Simulation summary

Task: estimate the DFT (r2SCAN) result for NTi₃Zn₂ in No. 213.
Answer: total magnetic moment per atom 0.4 μB per atom

Q: What does DFT (r2SCAN) give for NaAgZn2F6 in C2/c?
A: The average partial charge on sodium by Bader partitioning is 0.90 e, the average partial charge on silver by Bader partitioning is 0.80 e, the average partial charge on zinc by Bader partitioning is 1.49 e and the average partial charge on fluorine by Bader partitioning is -0.78 e.

Q: What does r2SCAN+U give for Mg₄Mn₉O₁₃ in No. 160?
A: The average Bader volume of Mg is 4.6 Å³, the average Bader volume of Mn is 9.4 Å³ and the average Bader volume of O is 13.0 Å³.

Task: estimate the hybrid DFT (HSE06) result for CuTiO3 in P-1.
Answer: calculated band gap 3.4 eV

Task: estimate the r2SCAN+rVV10 result for Cs2PbZnBr6 in Fm-3m.
Answer: average volume per atom 34 A^3/atom

Q: What does DFT (r2SCAN) give for F₄InPb in No. 2?
A: The average Bader volume of Pb is 22.6 Å³, the average Bader volume of In is 18.7 Å³ and the average Bader volume of F is 15.2 Å³.

Q: What does DFT (r2SCAN) give for Hf₂N₂O in No. 1?
A: The 24 component of the elastic stiffness tensor in Voigt notation is -3.1 GPa, the 25 component of the elastic stiffness tensor in Voigt notation is -1.5 GPa, the 26 component of the elastic stiffness tensor in Voigt notation is -8.2 GPa, the 34 component of the elastic stiffness tensor in Voigt notation is -0.1 GPa, the 35 component of the elastic stiffness tensor in Voigt notation is 1.4 GPa and the 36 component of the elastic stiffness tensor in Voigt notation is 9.0 GPa.

Task: estimate the hybrid DFT (HSE06) result for H₂S in No. 57.
Answer: calculated minimum direct band gap 5.71 eV and calculated fundamental gap including spin–orbit effects 5.68 eV

Q: What does r2SCAN+rVV10 give for Cs₂S₄ScTl in No. 70?
A: The average partial charge on cesium by Bader partitioning is 0.83 e, the average partial charge on thallium by Bader partitioning is 0.80 e, the average partial charge on scandium by Bader partitioning is 1.76 e and the average partial charge on sulfur by Bader partitioning is -1.05 e.

Task: estimate the r2SCAN+rVV10 result for NpSe₆Sn₂Tl₃ in No. 12.
Answer: magnetisation μ0M 0.095 T and spin polarization P at the Fermi energy -17 %

Task: estimate the DFT (r2SCAN) result for La₂NiPd₄Sb₃ in No. 115.
Answer: density of states at the Fermi level 0.57 per eV per atom

Q: What does hybrid DFT (HSE06) give for CoO₆RhSr₂ in No. 12?
A: The calculated band gap in one spin channel is 3.23 eV.